Computed values

| Compound | Space group | Theory | Calculated electronic band gap [eV] | observed |
|---|---|---|---|---|
| ordered ZnTe0.25Se0.75 | I-42m | HSE06 hybrid DFT | 2.29 | - |
| Cu2ZnSiS4 | Pc | an optimally tuned hybrid with spin-orbit coupling | 3.35 | Cu2ZnSiS4 (α): band gap = 3.0 eV (approximate value) |
| Fe3Sn7 | Im-3m | r2SCAN meta-GGA | 0.00 | - |
| zinc-blende InP | F-43m | an optimally tuned hybrid with spin-orbit coupling | 1.39 | band gap = 1.35 eV (cubic (-43m)) |
| Bi6MoO12 | R-3 | HSE06 hybrid DFT | 2.70 | - |
| Ge5As2Te8 | C2 | HSE06 hybrid DFT | 0.51 | - |
| Ra12CaAu7 | R-3 | r2SCAN meta-GGA | 0.00 | - |
| AgCuZnSnTe4 | I-4 | HSE06 hybrid DFT | 0.50 | - |
| GdNi2Ge2 | I4/mmm | r2SCAN meta-GGA | 0.00 | - |
| Na2Ni2B12O21 | C2/c | r2SCAN meta-GGA | 2.95 | - |
| CuGeAsS | Pca21 | HSE06 hybrid DFT | 1.00 | - |
| Sr3Ge2O7 | P21/c | r2SCAN+rVV10 | 4.08 | - |
| Li4Sc2O5 | Cmmm | HSE06 hybrid DFT | 5.10 | - |
| Zn32Ta15SbO72 | P3 | HSE06 hybrid DFT | 4.74 | - |
| cubic Y2O3 | Ia-3 | an optimally tuned hybrid with spin-orbit coupling | 6.54 | band gap = 5.6 eV (approximate value) |
| BiAsS3 | Pnma | HSE06 hybrid DFT | 1.62 | - |
| Zn15RuO16 | P1 | r2SCAN meta-GGA | 0.00 | - |
| Mg3ZnTe4 | I-42m | HSE06 hybrid DFT | 2.92 | - |
| Ba11Sr4LaO16 | I4/mmm | r2SCAN0 | 0.00 | - |
| AgCu2AsS4 | I-42m | HSE06 hybrid DFT | 1.20 | - |
| Sr8Ca15YSb16 | Cm | HSEsol | 0.00 | - |
| KGdPdO3 | C2/m | HSE06 hybrid DFT | 2.42 | - |
| Cu3InO6 | Cmmm | r2SCAN meta-GGA | 0.46 | - |
| 9R-BaMnO3 | R-3m | r2SCAN+U | 2.37 | - |